When Li2O (Fm-3m) (at 6 GPa) is calculated with r2SCAN meta-GGA, the calculated smallest direct gap is 6.859 eV.

We ran r2SCAN meta-GGA on O6 Pb2 Sn1 Ti1 (P4mm, #99) and found that its calculated smallest direct gap is 2.403 eV.